When Pd$_{2}$La$_{2}$O$_{7}$ (Fd$\bar{3}$m, #227) is calculated with r²SCAN, the E$_{form}$ is -2.0 eV/atom.

When NbMg$_{3}$O$_{5}$ (P1, #1) is calculated with r²SCAN, the E$_{form}$ is -2.9 eV/atom.

When CuAg$_{3}$TeSe (I2$_{1}$3, #199) is calculated with HSE06+D3, the E$_{form}$ is -0.1 eV/atom.

We ran r²SCAN on Nb$_{7}$Ge$_{3}$ (Pnma, #62) and found that its E$_{form}$ is -0.5 eV/atom.

When PtCu$_{2}$Ge (Pmmn, #59) (non-spin-polarized) is calculated with r²SCAN, the E$_{form}$ is -0.2 eV/atom.

We ran r2SCAN+U on Fe$_{6}$Ni$_{3}$TeO$_{15}$ (R3c, #161) and found that its E$_{form}$ is -1.5 eV/atom.

We ran r²SCAN on HfCoYN$_{3}$ (Pmmn, #59) and found that its E$_{form}$ is -1.2 eV/atom.

We ran r2SCAN+U on GeMo2O8 (C2/m) (no spin) and found that its E$_{form}$ is -1.8 eV/atom.

We ran r²SCAN on Ga2ZrO5 (P21/c) and found that its E$_{form}$ is -2.6 eV/atom.

We ran r²SCAN on Ga$_{2}$MoB (Cmcm, #63) and found that its E$_{form}$ is 0.2 eV/atom.

When NbCuO$_{3}$ (C2/m, #12) is calculated with r2SCAN+rVV10, the E$_{form}$ is -2.2 eV/atom.

When Ga2O (P-3m1) is calculated with r²SCAN, the E$_{form}$ is -0.6 eV/atom. Experiment gives Ga2O (phase not stated) a formation enthalpy of -350 kJ/mol (298 K).